Simulation summary

fluorinated monoclinic HfO2(-111) with a surface F density of 18.3 × 10¹⁴ cm⁻², Xe atom (bonded to 2 F) of intact adsorbed XeF2, adsorbate coverage of 0.76 per nm² by HSE06 ΔSCF on r²SCAN+rVV10 geometries (remark: not checked against measurements; the surface is metastable, as it has a lower form; a bond of the surface opens; less sure, as electrons probably drifted into a level that the hole pulls down) → Xe 3d5/2 core-level shift with respect to Xe bound to 2 F atoms in gaseous XeF2 0.27 eV